DFT results

| Crystal | Space group | Case | Functional | Remark | Result |
|---|---|---|---|---|---|
| Sn4MoS10 | C2/m | atomically thin sheet, layer number N = 1 | LDA | doubtful: the cells may differ in a second way, such as a distortion that only some of them made, so their differences needn't come from the stated change | WF 6.21 eV |
| Ag2BeSiSe4 | I-4 | substitutional Zn impurity at the Ag site (ZnAg) (site 1 of 2), 1 in every 10 substituted | PBEsol | - | substitution energy 0.71 eV |
| copper germanium telluride | Cm | substitutional B impurity at the Ge site (BGe), 1 in every 5 substituted | PBEsol | - | density of states N(E) averaged over approximately EF ± 0.4 eV 0.262 states/eV per atom |
| Zr2B | R-3m | substitutional S impurity at the B site (SB), 1 in every 8 substituted | PBEsol | - | density of states N(E) averaged over approximately EF ± 0.4 eV 0.723 states/eV per atom |
| C15 Co2Nb | Fd-3m | substitutional Lu impurity at the Nb site (LuNb), 1 in every 8 substituted | LDA | - | density of states N(E) averaged over approximately EF ± 0.4 eV 1.604 states/eV per atom; spin polarization near the Fermi level -4.62 %; total magnetic moment per cell 3.166 Bohr magnetons; largest atomic spin magnetic moment 0.214 Bohr magnetons |
| CeRu2P2 | I4/mmm | - | r2SCAN+SOC | doubtful: it includes the strain energy of another functional's geometry | enthalpy of formation -1.11 eV/atom |
| NbBiBa2O6 | C2/m | (0 1 0) facet, 6.0 Å thick film | HSE06 | - | electron affinity (EA) 1.97 eV |
| Ir2TaScCa | - | (100)-oriented slab, about 9 Å thick, with copper in place of the outermost iridium | PBEsol | - | net spin moment 0.09 μB per atom |
| TaOCl2Br | C2/m | S substituting for Cl (2-fold site), 1 in 12 | MACE-MPA-0+D3(BJ) (machine-learned potential) | - | substitution energy 1.21 eV |
| VTi7CN7 | R3m | substitutional As impurity at the N site (As(N)) (site 5 of 7), 14.3% As doping | HSE06 | - | density of states N(E) averaged over approximately EF ± 0.4 eV 0.371 states/eV per atom |
| Al2BPAs2 | P3m1 | (11-20) facet, 9.4 Å thick film | PBEsol | - | nearest-neighbor distance averaged over all atoms 2.212 Å; vertical distance between the film's topmost and bottommost nuclei 8.508 Å; shortest interatomic distance d_min 1.972 Å |
| LiHTe | Pmc21 | (1 1 0) facet, 7.4 Å thick film | HSE06 | - | electron affinity (EA) 1.98 eV |